Computed values

harmonic transition-state theory on r2SCAN+rVV10//rev-vdW-DF2 run on reaction Mo(CH3)F4* + H* → MoF4* + CH4* on the Mo(110) surface (remark: the same calculation in rev-vdW-DF2 missed its lab check on barriers; only an estimate, as no saddle converged) finished: log10 of the forward rate constant in s⁻¹ (200 °C, per site at unit coverages) = 0.5, log10 of the forward rate constant in s⁻¹ (300 °C, per site at unit coverages) = 2.8, log10 of the forward rate constant in s⁻¹ (400 °C, per site at unit coverages) = 4.4, log10 of the backward rate constant in s⁻¹ (300 °C, per site at unit coverages) = 0.2